{"formula": "SnBiPo", "sg": "P4/nmm", "xc": "r²SCAN", "calculated density [g/cm^3]": 8.71, "energy relative to competing phases [meV per atom]": 73, "energy of cohesion [eV per atom]": 2.60, "DOS at the Fermi level [per eV per atom]": 0.40}
{"formula": "Au2S", "sg": "Pn-3m", "xc": "HSE06, on the structure from r2SCAN+rVV10", "ε_∞ (HSE06)": 6.25}